Sr3Cu2Sn2 (space group Immm) / PET-MAD-S 1.6 (machine-learned potential) / lowest optical phonon at the zone centre (negative if imaginary): 46.09 cm⁻¹
NbTa2VC3 (space group R3m, rhombohedral) / PET-OMat-S (machine-learned potential) / lowest optical phonon at the zone centre (negative if imaginary): 72.65 cm⁻¹